Simulation summary

single gas-phase pair of neutral Ca and Kr atoms, lowest state found, referenced to the free atoms by scalar-relativistic CCSD(T) (remark: not checked against measurements) → E_int at R = 0.9 Å 208.9 eV, E_int at R = 1 Å 141.1 eV, E_int at R = 1.2 Å 69.83 eV, E_int at R = 1.3 Å 49.84 eV, E_int at R = 1.4 Å 35.81 eV, E_int at R = 1.5 Å 25.88 eV
single gas-phase pair of neutral Cr and Bi atoms, lowest-energy electronic solution found, head-on encounter, energy as ECM by scalar-relativistic CCSD(T) (remark: not checked against measurements) → internuclear separation at closest approach for E = 300 eV 0.904 Å, internuclear separation at closest approach for E = 1000 eV 0.660 Å, internuclear separation at closest approach for E = 3000 eV 0.4756 Å
amorphous SiO2 with 4.1 F per nm², etch step (*O)SiF3 + COF2(g) → *OCOF + SiF4(g) (COF2 breaking the last Si-O back bond; once the site has reacted with 1 HF), at the Si that starts bonded to F at 1.56, F at 1.57, F at 1.57 and O at 1.61 Å, whose 1.61 Å bond breaks, 1.45 nm² cell by HSE06-D3(BJ)//r²SCAN+rVV10 with a CCSD(T) cluster correction (remark: not checked against measurements; one patch of a glass that a learned potential made; one site of one small amorphous model; the surface is metastable, as it has a lower form) → energy change on adsorption of the intact reactant (negative if bound) -0.20 eV, ΣE(isolated products) − ΣE(isolated reactants) -0.30 eV, reaction energy from separated reactants to adsorbed products -0.70 eV, desorption energy of the gas-phase product 0.41 eV
NiSi2 (Fm-3m, No. 225), free-standing (100) slab, 0.72 nm thick,, conduction along [001] at 300 K, 5 layers of atoms, each face ending in silicon by PBEsol on rescaled r²SCAN geometries (remark: not checked against measurements) → conductance per unit width in the ballistic limit (Fermi energy shifted by -0.2 eV) 9.97 G₀/nm, conductance per unit width in the ballistic limit (Fermi energy shifted by -0.1 eV) 9.95 G₀/nm, conductance per unit width in the ballistic limit (Fermi energy shifted by +0.1 eV) 9.65 G₀/nm, conductance per unit width in the ballistic limit (Fermi energy shifted by +0.2 eV) 9.62 G₀/nm
WHF⁻ + H dissociation channel of electron attachment to an isolated WH2F molecule by r²SCAN-D4//ωB97X-D3(BJ) (remark: not checked against measurements; a ground state's spin is unsure) → minimum energy thermochemically required for the reaction at 0 K 2.09 eV
bare Ir(111), surface Ir atom (bonded to H and 9 Ir, and to Si of the adsorbate; 0.2 Å above the adsorbate-free surface's top heavy atom) beside reacted SiH(NMe2)3 (split into C6H18N3Si (on Ir) and H (on Ir)), coverage 0.98 per nm² by r²SCAN on r²SCAN+rVV10 geometries (remark: other products may be lower) → ground-state Bader charge of Ir -0.58 e, final-state partial charge on Ir from Bader analysis, including the charge of the core hole -0.68 e
vacancy-compensated Ga-doped Pca2₁ Hf0.5Zr0.5O2, Ga on 12.5% of cation sites and vacancies on 3.12% of O sites, (001) thin film under +2% biaxial strain, one quasirandom Hf14Zr14Ga4O62 supercell by r²SCAN+rVV10 (remark: not checked against measurements; the polar phase is strongly distorted) → mean static relative permittivity at constant strain 26.1, clamped out-of-plane dielectric constant of the film (static) 28.6, average ion-clamped dielectric constant ε∞ 4.71, κ along the long axis a (static, fixed strain) 20.7, clamped static relative permittivity along b 29.0, clamped static relative permittivity along the polar axis c 28.6
the gas-phase dissociation TaOI2 → TaOI + I by CCSD(T)//ωB97X-D3(BJ) (remark: not checked against measurements; includes a large, rough spin-orbit shift; a ground state's spin is unsure) → bond dissociation energy D_0 3.79 eV
amorphous InGaZnO_x (In/Ga/Zn molar ratio 4/2/3), O atom (of a hydroxyl; neighbours Zn at 2.01 Å (which has 4 O), Zn at 2.26 Å (5 O), In at 2.32 Å (6 O); H at 0.970 Å; 0.97 Å from the defect) at interstitial H (charge -1; as a hydroxyl; nearest metals Zn at 2.3 Å, Zn at 2.5 Å, Zn at 2.7 Å, In at 2.7 Å and In at 2.8 Å) by r²SCAN (remark: not checked against measurements; a learned potential made the glass; it may ionize in a larger cell; metals trap two of the electrons, and in HSE06 such forms are almost never as stable as charge +1; without the cell's charged background, about 0.2 eV higher per unit of positive charge; with the core hole its sign may differ) → initial-state ΔBE(O 1s) vs. the O mean in the defect-free film 1.10 eV, initial-state oxygen 1s core-electron binding energy minus that of the same atom without the defect 1.68 eV
gaseous ScHEt2, name: diethylhydridoscandium by binary-encounter-Bethe (BEB) theory on Hartree-Fock orbitals with an ωB97M-V threshold (remark: not checked against measurements; Hartree-Fock's electronic state may differ from DFT's) → total electron-impact ionization cross section at 70 eV 15.7 Å², total electron-impact ionization cross section at 100 eV 15.1 Å², total electron-impact ionization cross section at 200 eV 11.8 Å², total electron-impact ionization cross section at 500 eV 6.85 Å², total electron-impact ionization cross section at 1000 eV 4.14 Å²
RP Sr4Ti3O10, (001) film clamped to the lattice of SrVO3, space group Cmce, the ideal Ruddlesden-Popper cell's axes a ≤ b, single domain at 0 K and fixed strain by r²SCAN+rVV10 with PBEsol's Born charges and ε∞ (remark: this method missed its lab check) → secant permittivity along the film normal between ±1 MV/cm 50.0, P_ind normal to the film (E = 1 MV/cm) 4.33 μC/cm2, ESD (1 MV/cm, field normal to film) 2.14 J/cm³
bimolecular gas-phase exchange TiF4 + BH3 → TiHF3 + BH2F by ωB97X-D3(BJ) → reacting Ti-F bond length in reactant 1 1.74 Å, Mayer bond order of the first reactant's reacting titanium–fluorine bond 0.98, net charge on the Ti atom in reactant 1 by Hirshfeld partitioning 0.84 e, length of the boron–hydrogen bond that reacts in the second reactant 1.20 Å, Mayer bond order in reactant 2 of the B–H bond involved in the reaction 0.98, q_Hirshfeld(B) in reactant 2 0.18 e
MoP (P-6m2, No. 187), freestanding 0.59-nm-diameter nanowire oriented along the [0001] direction, Mo3P3 per period, 6 atoms in total by RPBE on rescaled r²SCAN geometries → electronic density of states at the Fermi energy, N(EF) 0.154 states/(eV atom)
amorphous TiO2 with 4.1 OH per nm², reaction O-H* + MoCl5 → O-MoCl4* + HCl at a full inhibitor layer of bis(dimethylamino)dimethylsilane (bound by SiMe2(NMe2)2 + H* → SiC4H12N* + C2H7N; 2.0 per nm²), less one molecule per cell,, 1.46 nm² cell, gas at 10 Pa by transition-state theory on optB88-vdW//r²SCAN+rVV10 (remark: not checked against measurements; one patch of a glass that a learned potential made; with estimated vibrations) → Arrhenius activation energy referenced to the adsorbed state at 400 °C 0.97 eV, log10(k/s⁻¹) from the adsorbed state at 400 °C 5.9, log10 kr (reverse reaction, kr in s⁻¹) at 400 °C 7.7, log10 of the reaction probability at 400 °C -0.4
Si(111) capped by a monolayer of H, one on each topmost Si, etch step (*Si)GeH3 + HF(g) → *SiH + GeH3F(g) (HF breaking the last Ge-Si back bond), 1.15 nm² slab cell by r²SCAN+rVV10 → r(Ge-F) at the TS, bond formed 2.07 Å, r(Si-H) at the TS, bond formed 1.73 Å, fluorine-hydrogen distance in the transition-state geometry, for the bond that breaks 1.29 Å, germanium-silicon distance in the transition-state geometry, for the bond that breaks 2.81 Å, ω_imag at the TS, lower bound on its absolute value 1001 1/cm
wurtzite-phase Al0.67Sc0.33N (0001) layer between two grounded N-terminated ZrN (111) contacts, ferroelectric: 8 cation layers, single domain, ordering: zigzag minority-cation chains, electrodes: rock-salt ZrN strained to the ferroelectric, interfaces: abrupt by LDA on r²SCAN+rVV10 geometries (remark: the same calculation in HSE06 missed its lab check; an electrode reconstructed) → electron SBH at the interface on the tail side of the polarization vector 1.74 eV, electron barrier height for polarization directed toward the interface 1.04 eV, hole SBH at the interface on the tail side of the polarization vector 0.86 eV, depth of the valence-band maximum below the electrode Fermi level (P toward the interface) 1.56 eV
C2H5⁺ + CH3 + 2e⁻ channel in electron ionization of gas-phase C3H8, parent molecule: propane by r²SCAN-D4//ωB97X-D3(BJ) → minimum energy thermochemically required for the reaction at 0 K 11.66 eV
amorphous Al2O3 with a surface OH density of 7.2 nm⁻², C atom (in CO2; bonded to 2 O, and to O of the surface) of reacted CO2 (turned into CHO3 (with OH from the slab, on Al)), at a coverage of 0.90/nm² by HSE06 ΔSCF on r²SCAN+rVV10 geometries (remark: one small patch, and a learned potential made the glass; the surface is metastable, as it has a lower form; other products may be lower; less sure, as electrons probably drifted into a level that the hole pulls down) → C 1s core ionization energy (relative to the vacuum level of the surface with no adsorbate, calibrated using one experimental peak) 295.78 eV
HfZrO4 (Pc, No. 7), Y–H complex (Y_Hf–H_i), polar o-phase, Hf/Zr on alternating (001) planes, q = -2, defect point group C1 by r²SCAN → H-Zr bond distance at the defect site 1.992 Å, total spin magnetic moment 0 μ_B
gaseous GaH2(NH2)⁻, doublet, anion of: amidodihydridogallium by ωB97X-D3(BJ) (remark: the ion is at best metastable) → zero-point vibrational energy 0.992 eV, lowest harmonic frequency 192 1/cm, highest harmonic frequency ω_max 3602 1/cm
Si(GeH3)F2-GeH3 (SiGe cluster model) + H2O at TS1 of aqueous Si-Ge bond cleavage, 3 further explicit waters, in pure water, associative path; at this point: Si-O forms and 2 H transfers by ωB97M-V/SMD//B3LYP-D4 → Wiberg bond order between the central Si and the leaving Ge 0.89, charge of the central Si in Knizia's intrinsic atomic orbital scheme 1.27 e, net atomic charge of the leaving Ge from IAO population analysis 0.13 e, Wiberg index of the developing Si···O bond 0.49
bimolecular gas-phase exchange SiH2Cl2 + Al(CH3)3 → SiHCl2CH3 + AlH(CH3)2 by PBE0-D3(BJ)//ωB97X-D3(BJ) (remark: not checked against measurements) → activation enthalpy at 298 K relative to the separated reactants on the singlet surface 46.7 kJ mol⁻¹
Sc-for-Zr substitution at the (010)-plane 180° ferroelectric domain wall in o-phase (Pca2_1) ZrO2, no sign change of the tetragonal X2⁻ mode, polar layers in register, net charge -1, defect at fractional position (0, 0, 0) of the nonpolar parent, wall area 54 Å² per defect, wall migration by the shift-inside path (O stays in its cation tetrahedron) by r²SCAN on r²SCAN+rVV10 geometries (remark: not checked against measurements; the wall slides freely from some places; uncorrected for its images' field, which can attract the wall) → ΔE_barrier for the DW to pass the defect, overall, easier direction 0.225 eV, overall barrier to wall passage through the defect, higher-barrier direction 0.226 eV
O-deficient t-Hf0.5Zr0.5O2 (P42/nmc) with 3.12% of O sites vacant and uncompensated, -2% biaxial strain relative to the polar phase's (111) plane, lowest-energy orientation for this phase, one Hf16Zr16O62 SQS cell by r²SCAN+rVV10 (remark: the tetragonal cell is distorted, and is tetragonal only on average; the atoms moved further after the cell was relaxed, which leaves some stress) → Bader charge of Hf (average) 2.73 e, Bader charge of Zr (average) 2.55 e, Bader charge of O (average) -1.36 e
amorphous InGaZnO_x (In/Ga/Zn molar ratio 1/3/2), O atom (neighbours Ga at 1.85 Å (which has 4 O), Ga at 1.86 Å (4 O), Zn at 2.22 Å (4 O), Zn at 2.24 Å (4 O); 2.52 Å from the defect) at an O vacancy holding one H (charge +1; as H on metal; the missing O was bonded to 1 Ga and 3 Zn; nearest metals Ga at 1.7 Å, Zn at 2.1 Å, Zn at 2.1 Å, Zn at 2.3 Å and Ga at 3.0 Å) by r²SCAN (remark: such values missed their lab check; a learned potential made the glass) → NQCC C_Q for ¹⁷O 3.60 MHz, asymmetry parameter η of the electric field gradient tensor 0.73
amorphous InGaZnO4 (cooled at 270 K/ps), In atom (bonded to 5 O; 3.98 Å from the defect) at an O vacancy (charge 0; the missing O was bonded to 1 In, 1 Ga and 2 Zn; nearest metals In at 1.6 Å, Zn at 1.8 Å, Ga at 2.3 Å, Zn at 2.8 Å and Ga at 3.4 Å) by r²SCAN (remark: such values missed their lab check, which had only other elements; a learned potential made the glass) → indium-115 quadrupolar coupling C_Q 233 MHz, asymmetry parameter η of the electric field gradient tensor 0.39
*Co(CO)(NO) → *Co(NO) + *CO on the Si-terminated (111) facet of CoSi2 by rev-vdW-DF2 (remark: this method puts whole depositions too far uphill) → reaction energy for separately adsorbed reactants and products -0.69 eV
InP, substitutional As on the In site (AsIn), 1 × 10²⁰ neutral defects per cubic centimeter by r²SCAN + T-matrix and Boltzmann transport (remark: this method missed its lab check) → average phonon-defect scattering rate at 0.5 THz due to force-constant changes only 0.76 ns⁻¹, average phonon-defect scattering rate at 1 THz due to force-constant changes only 27 ns⁻¹, average phonon-defect scattering rate at 1.5 THz due to force-constant changes only 150 ns⁻¹, average phonon-defect scattering rate at 2 THz due to force-constant changes only 46 ns⁻¹, average phonon-defect scattering rate at 3 THz due to force-constant changes only 15 ns⁻¹
Nb3P (P4_2/n, No. 86) by rev-vdW-DF2 (remark: not checked against measurements) → enthalpy of formation at 298 K from solid Nb and black phosphorus (harmonic approximation) -0.660 eV per atom
NH-decorated oxygen vacancy close to the a-SiO2/a-InGaZnO4 interface in model 2, in the amorphous InGaZnO4, 0.5 Å away from interface 1 by HISS (remark: one site in one model; includes a wider rearrangement of the stack; a lower structure may be missing; the passivant doesn't stay bonded at the defect; an unsure charge correction; not checked against measurements) → energy gain upon attaching a gas-phase NH radical (EF − E_VBM = 0 in amorphous InGaZnO4) 2.79 eV
NiAs-type CuSn (P6_3/mmc, No. 194) by r²SCAN (VASP) (remark: not checked against measurements) → AFS (sum of spin-up and spin-down) 32.7 Å⁻², Fermi velocity averaged over the Fermi surface 12.7 ×10⁵ m/s, electronic density of states at the Fermi energy, N(EF) 0.308 states/(eV atom)
NH2/OH/NH-terminated amorphous Si2N2O (1.7, 3.4 and 3.4 groups/nm², respectively), reaction Ru(tmm)(CO)3 → Ru(tmm)(CO)2* + CO (Ru(tmm)(CO)3 = tricarbonyl(trimethylenemethane)ruthenium) at a full inhibitor layer of (dimethylamino)trimethylsilane (bound by SiMe3(NMe2) + H* → SiC3H9* + C2H7N; 2.5 per nm²), cell footprint 1.18 nm², gas pressure set to 10 Pa by transition-state theory on r²SCAN+rVV10 (remark: not checked against measurements; a spectator ligand has slipped on or left its metal; from a constrained structure, not a true saddle; its edge-sharing tetrahedra may be unusually reactive; one patch of a glass that a learned potential made; the slab has a lower form; with estimated vibrations) → Arrhenius activation energy referenced to the adsorbed state at 250 °C 2.78 eV, log10 of the pre-exponential factor for the reaction from the adsorbed state in s⁻¹ at 250 °C 13.7, log10(k/s⁻¹) from the adsorbed state at 250 °C -13.1, log10 kr (reverse reaction, kr in s⁻¹) at 250 °C 10.9, log10 of the reaction probability at 250 °C -27.1